Simulation summary

r2SCAN+U+rVV10 shifted to the HSE06 gap run on Rb2SrMnI6 (R-3) finished: refractive index perpendicular to the c axis at 589 nm = 1.95, c-axis refractive index at 589 nm = 1.94
DFT (r2SCAN) run on N4NpSm3 (P2/c) finished: N 2p orbital occupancy per atom = 4.0, normalized first moment of the occupied N 2p projected density of states about EF = -3.15 eV
r2SCAN+U run on CsF6FeNi (Imma) finished: me* = 11.00 m0
DFT (r2SCAN) run on Ba2Rh2Si (C2/c) finished: Ba 5p orbital occupancy per atom = 5.9, normalized first moment of the occupied Ba 5p projected density of states about EF = -13.74 eV, Rh 4d orbital occupancy per atom = 8.7, normalized first moment of the occupied Rh 4d projected density of states about EF = -2.14 eV, Si 3p orbital occupancy per atom = 3.0, normalized first moment of the occupied Si 3p projected density of states about EF = -3.13 eV